cubic MgAg(100)/cubic CoSi(100) interface; r2SCAN+rVV10; work of interfacial separation: 2.18 J m⁻²; shortest interfacial contact distance: 2.45 Å; work function difference (MgAg minus CoSi): -1.13 eV
film of cubic LiZn(111) on tetragonal ZrO2(101); r2SCAN+rVV10 with HSE06 band edges (remark: this method failed a lab check: a barrier's change between two metals on one substrate); n-type Schottky barrier height: 1.25 eV; p-type Schottky barrier height: 4.44 eV